{"formula": "Sc₂HfN₃", "sg": "P-3m1", "xc": "DFT (r2SCAN)", "formation energy per atom [eV atom⁻¹]": -2.16}
{"formula": "TaOs", "sg": "Pmma", "xc": "DFT (r2SCAN)", "formation energy per atom [eV atom⁻¹]": -0.36}
{"formula": "CuHg₂Te₃", "sg": "Imm2", "xc": "r2SCAN+rVV10", "formation energy per atom [eV atom⁻¹]": -0.11}
{"formula": "MnFeGa", "sg": "P6₃/mmc", "xc": "DFT (r2SCAN)", "formation energy per atom [eV atom⁻¹]": -0.10}